Simulation summary

Calculations on the (11-20) surface of Ni2GaSbO6 [R3] (ending in O over O, O and Ni2GaSb, from the bulk band edges) with r2SCAN+U yield an ionization energy of 7.8 eV. With r2SCAN, we obtain for tetragonal ScAu₂(101) [I4/mmm, tetragonal] (outermost layer Sc, subsurface Au) a work function φ of 3.1 eV. With r2SCAN+rVV10 with HSE06 band edges, we obtain for Mg on In's site in Ba3In2P4 [C2/c] (in the growth that favours it most) a formation energy (EF = Eg/2) of 0.13 eV. Calculations on cubic CaPb₃(111) [Pm-3m, cubic] (outermost layer CaPb₃, subsurface CaPb₃) with r2SCAN yield a direction-averaged surface stress (tensile positive) of 0.7 N/m. Calculations on hexagonal Zr₃NiRhPdAl₃(11-21) [P-6, hexagonal] (outermost layer RhPd, subsurface 2 Zr) with r2SCAN yield a work function φ of 4.1 eV. Calculations on fluorine substituting for oxygen (F_O) in monoclinic SrSnV₂O₈ [C2/c, monoclinic] (8f site at (0.04, 0.28, 0.09)) with r2SCAN with HSE06 band edges yield a zero-phonon line for hole capture in charge state 0 of 3.36 eV, a reorganisation energy λ for hole capture by a centre of charge 0 of 1.06 eV, an average vibrational quantum for hole capture by a center of charge 0 of 83 meV, a Huang–Rhys factor S (lower bound, hole capture, q = 0) of 12.8, a classical barrier ΔEb for non-radiative hole capture in the 0 charge state of 1.25 eV and an emission peak energy for radiative hole capture in charge state 0 of 2.30 eV. With r2SCAN, we obtain for a random alloy of YN₁₋ₓSₓ (x = 0.5) [Fm-3m, cubic] an E_mix of 82.7 meV/atom, an interaction parameter of mixing Ω_mix of 0.662 eV per shared site, a density of 5.20 g cm⁻³ and a unit-cell volume increase over the Vegard value of 1.1 %. Calculations on iodine substituting for tellurium (I_Te) in rhombohedral InGeTe₃ [R-3, rhombohedral] (in the growth environment that most promotes this defect) with r2SCAN+rVV10 with HSE06 band edges yield a formation energy (EF = Eg/2) of 0.75 eV.